First-principles data

r2SCAN run on Ca₂CuTeO₆ (space group #14) finished: electron effective mass = 6.60 m₀
r2SCAN run on Y₂Pd₃Ge₄ (space group #64) finished: lightness (L*) = 79, CIE a* = 1, CIELAB b* = 6, CIELAB chroma C* = 6
r2SCAN run on HfTi₃Sn₂C₂ (space group #156) finished: G = 96.9 GPa, modulus of elasticity = 238 GPa, Poisson's coefficient ν = 0.23, crystallographic density D_x = 7.81 g/cm3, modulus of hydrostatic compression = 144 GPa, universal elastic anisotropy (A_U) = 0.01
r2SCAN run on Cr₃Sn₂Se₆ (space group #12) finished: electronic density of states N(E_F) with SO coupling = 0.32 per eV per atom
r2SCAN+rVV10 run on C9H14O6 (space group P21) finished: nearest-neighbour H–O distance = 0.98 Å, nearest-neighbour C–H distance = 1.09 Å, nearest-neighbour C–O distance = 1.23 Å
r2SCAN run on CrNb₄C₂S₄ (space group #10) finished: maximum spin moment within an atomic sphere = 2.97 Bohr magnetons
r2SCAN run on Au₆ZnGa₂ (space group #12) finished: D(E_F) = 0.27 per eV per atom
r2SCAN+rVV10 run on C15H11Cl2NO2 (space group P-1) finished: electron effective mass = 4.30 m₀
HSE06 run on Sr₃SbP (space group #14) finished: calculated minimum vertical gap between the valence and conduction bands = 1.29 eV, calculated energy gap including spin-orbit interaction = 1.28 eV, calculated smallest direct gap including spin–orbit coupling (SOC) = 1.28 eV
r2SCAN+rVV10 run on KPrGeSe₄ (space group #4) finished: average net Bader charge per K atom = 0.84 e, average net Bader charge per Pr atom = 1.91 e, average net Bader charge per Ge atom = 1.01 e, average net Bader charge per Se atom = -0.94 e
r2SCAN run on Co₂AsTe (space group #187) finished: imaginary dielectric function ε_2 (interband only) at 3 eV = 8.2, imaginary dielectric function ε_2 (interband only) at 5 eV = 13
r2SCAN+U run on SrInPuBr₆ (space group #163) finished: nearest-neighbour Pu–Br distance = 2.89 Å, nearest-neighbour Sr–Br distance = 3.05 Å, nearest-neighbour In–Br distance = 3.32 Å
r2SCAN run on Sr2Pd4AuGa3 (space group P-4m2) finished: lightness (L*) = 82, CIE a* = 1, CIELAB b* = 10, CIELAB chroma C* = 10
r2SCAN run on SrLaNi₂Ge₄ (space group #38) finished: bulk modulus = 89 GPa
r2SCAN run on ScNiSi (space group #62) finished: average interband contribution to Im(ε) in the 800–2500 nm range = 25
r2SCAN run on Hf₄IrCu (space group #65) finished: ⟨V_Bader⟩(Hf) = 16.7 Å3, ⟨V_Bader⟩(Ir) = 25.7 Å3, ⟨V_Bader⟩(Cu) = 16.9 Å3
r2SCAN run on La₂Ir₂Al₃ (space group #12) finished: 5d-projected electron count per La site in the occupied bands = 2.2, occupied La 5d band center relative to the Fermi level = -2.43 eV, 4f-projected electron count per La site in the occupied bands = 0.2, occupied La 4f band center relative to the Fermi level = -1.82 eV, 5d-projected electron count per Ir site in the occupied bands = 8.1, occupied Ir 5d band center relative to the Fermi level = -2.93 eV
r2SCAN run on Ag₄Au₃ (space group #71) (remark: metallic, and in good metals electrons carry most of the heat) finished: Pugh's ratio B/G = 4.22, longitudinal sound velocity v_L = 3.42 km/s, S-wave velocity V_S = 1.45 km/s, Debye velocity = 1.64 km/s, Debye characteristic temperature = 188 K, κ_ph,min = 0.52 W/(m K)
r2SCAN run on CaIrZnSn (space group #36), Mössbauer signal from 119Sn nuclei finished: isomer shift (IS) at the Sn site relative to CaSnO₃ or SnO₂ = 1.72 mm/s, quadrupolar splitting for Sn = -0.82 mm/s, electric field gradient (EFG) V_zz at tin nuclei = 9.84 ×10²¹ V/m², asymmetry parameter η of the Sn EFG tensor = 0.06
r2SCAN run on Sr2PdPt3Sn4 (space group P-4m2) finished: imaginary dielectric function ε_2 (interband only) at 3 eV = 5.6, imaginary dielectric function ε_2 (interband only) at 5 eV = 6.7
r2SCAN+U run on CrTi₆O₁₂ (space group #2) finished: energy above the ground-state hull = 18 meV atom⁻¹, crystallographic density D_x = 4.60 g/cm3
r2SCAN run on ZrMnPt₂ (space group #139) finished: average volume per atom = 16.5 A^3/atom
r2SCAN run on Zr₃Co₂Ge₄ (space group #12) finished: electric field gradient (EFG) V_zz at cobalt nuclei = 4.27 ×10²¹ V/m², asymmetry parameter η of the Co EFG tensor = 0.73, Co quadrupolar coupling constant C_Q (absolute value) = 43.4 MHz, highest zero-field quadrupole resonance frequency of the Co nuclei = 8.77 MHz
r2SCAN run on Au₂SbSe (space group #8) finished: position of the reflectivity dip = 670 nm, dip reflectance = 42 %